{"formula": "C4Hf2NbSc", "sg": "P2/m", "xc": "PET-OMAD-S (machine-learned potential)", "bulk modulus K [GPa]": 229}
{"formula": "HfTaY2Zn12", "sg": "P-6m2", "xc": "MACE-MPA-0 (machine-learned potential)", "bulk modulus K [GPa]": 81}
{"formula": "Ti2SnSe6", "sg": "P-31m", "case": "on the lattice of Hf2SnSe6", "xc": "rev-vdW-DF2", "bulk modulus K [GPa]": 16}
{"formula": "Ge2InO7Sc", "sg": "C2", "case": "in the YScGe2O7 lattice", "xc": "MACE-MPA-0+D3(BJ) (machine-learned potential)", "bulk modulus K [GPa]": 122}
{"formula": "SnWS4", "sg": "Pmma", "xc": "PET-OMat-S (machine-learned potential)", "bulk modulus K [GPa]": 39}
{"formula": "CdCl6InRb", "sg": "P312", "xc": "DFT (PBEsol)", "bulk modulus K [GPa]": 17}
{"formula": "AgAl4IrSc2", "sg": "Amm2", "xc": "MACE-MPA-0 (machine-learned potential)", "bulk modulus K [GPa]": 106}
{"formula": "PbPd7", "sg": "Fm-3m", "xc": "DFT (PBEsol)", "bulk modulus K [GPa]": 181}
{"formula": "AgMo3", "sg": "Pm-3n", "xc": "PET-OMAD-S (machine-learned potential)", "bulk modulus K [GPa]": 238}
{"formula": "CuIr3Zn4", "sg": "Cmcm", "xc": "SevenNet-0 (machine-learned potential)", "bulk modulus K [GPa]": 185}
{"formula": "AuPd9Sn2", "sg": "P4/mmm", "xc": "PET-OMat-S (machine-learned potential)", "bulk modulus K [GPa]": 147}
{"formula": "Cd2MgPd5", "sg": "I4/mmm", "case": "in the MgPd5Zn2 lattice", "xc": "PET-MAD-S 1.6 (machine-learned potential)", "bulk modulus K [GPa]": 199}
{"formula": "Cd9Li", "sg": "Pmmm", "xc": "PET-MAD-S 1.6 (machine-learned potential)", "bulk modulus K [GPa]": 50}
{"formula": "Sr2La2ZnW2O12", "sg": "R-3", "xc": "CHGNet 0.3.0 (machine-learned potential)", "bulk modulus K [GPa]": 86}
{"formula": "AgAl3Ba", "sg": "I4mm", "xc": "hybrid DFT (HSE06)", "bulk modulus K [GPa]": 55}
{"formula": "Ba2PdAg3Ga4", "sg": "P-4m2", "xc": "DFT (PBEsol)", "bulk modulus K [GPa]": 62}
{"formula": "Co2TaAl", "sg": "P4/mmm", "case": "on the lattice of Ti2TaAl", "xc": "PET-OMat-S (machine-learned potential)", "bulk modulus K [GPa]": 41}
{"formula": "Co3Mn", "sg": "P6_3/mmc", "xc": "DFT (PBEsol)", "remark": "doubtful", "bulk modulus K [GPa]": 223}
{"formula": "Al9CoRuW", "sg": "R3", "xc": "PET-OMat-S (machine-learned potential)", "bulk modulus K [GPa]": 133}
{"formula": "ordered HgGe0.5Si0.5As2", "sg": "P1", "xc": "PET-OMAD-S (machine-learned potential)", "bulk modulus K [GPa]": 51}
{"formula": "HgKN3O6", "sg": "R3", "xc": "DFT (PBEsol)", "bulk modulus K [GPa]": 22}